1. hafnium diboride (#191), one C atom captured by the Hf monovacancy, C coordination: 3 B, host B off-site: r2SCAN (remark: not checked against measurements) E_b of interstitial C to the vacancy (no ZPE, E_b > 0 for attraction) 1.14 eV, binding energy E_b between the vacancy and the C interstitial (zero-point vibrations included, positive if binding is favourable) 1.19 eV